We ran r²SCAN+rVV10 on rescaled rev-vdW-DF2 geometries on the Si-terminated (021) surface of C49-TiSi₂ containing one S-on-Ti point defect at a depth of 1.0 Å (axes a < c < b, S relaxes off the site) (remark: the same calculation in rev-vdW-DF2 missed its lab check on pure metals; the real surface would probably be partly covered by its own adatoms; metastable, as the impurity lies lower away from the site) and found that its substitution energy (S taken from gaseous H2S minus H2, Ti returned to solid Ti) is 2.14 eV.